the gas-phase dissociative ionization e⁻ + InMe(NH2) → InMe + NH2⁺ + 2 e⁻ | r²SCAN-D4//ωB97X-D3(BJ) (remark: not checked against measurements) | thermochemical threshold energy at 0 K: 12.75 eV
the gas-phase dissociative ionization e⁻ + HSCH2CH2SH → HSCH2CH2S + H⁺ + 2 e⁻, parent molecule: 1,2-ethanedithiol | CCSD(T)//ωB97X-D3(BJ) (remark: not checked against measurements) | thermochemical threshold energy at 0 K: 17.29 eV
the gas-phase dissociative ionization e⁻ + GeCl2(NH3) → GeCl2 + NH3⁺ + 2 e⁻ | B2GP-PLYP-D3(BJ)//ωB97X-D3(BJ) (remark: not checked against measurements) | thermochemical threshold energy at 0 K: 10.90 eV
process SnCl<sub>2</sub>Br(g) + e⁻ → SnClBr(g) + Cl⁺(g) + 2e⁻ | PBE0-D3(BJ)//ωB97X-D3(BJ) (remark: not checked against measurements) | thermochemical threshold energy at 0 K: 14.94 eV
the gas-phase dissociative ionization e⁻ + MoCl2(NH2) → MoCl(NH2)⁺ + Cl + 2 e⁻ | r²SCAN-D4//ωB97X-D3(BJ) (remark: not checked against measurements) | thermochemical threshold energy at 0 K: 11.84 eV
gas-phase ion-pair formation e⁻ + SiMe3(vinyl) → SiMe2(vinyl)⁺ + CH3⁻ + e⁻ | PBE0-D3(BJ)//ωB97X-D3(BJ) (remark: not checked against measurements) | thermochemical threshold energy at 0 K: 9.95 eV
process HfOBr<sub>2</sub>(g) + e⁻ → HfBr<sub>2</sub>(g) + O⁺(g) + 2e⁻ | ωB97M-V//ωB97X-D3(BJ) (remark: not checked against measurements; spin-contaminated) | thermochemical threshold energy at 0 K: 20.95 eV
gas-phase negative ion formation via e⁻ + AlH(NH<sub>2</sub>)<sub>2</sub> → Al(NH<sub>2</sub>)<sub>2</sub>⁻ + H | ωB97M-V//ωB97X-D3(BJ) (remark: not checked against measurements) | thermochemical threshold energy at 0 K: 2.70 eV